r2SCAN gives S-for-W substitution at the (112)[1-10] symmetric tilt grain boundary in WSi2 with the C11b structure (one solute per 0.82 nm² of GB, occupying the most loosely packed W site) (remark: not checked against measurements; the solute relaxes over 1 Å off that site) a ΔE_seg from a substitutional site in bulk WSi2 (negative = attractive) of -2.10 eV.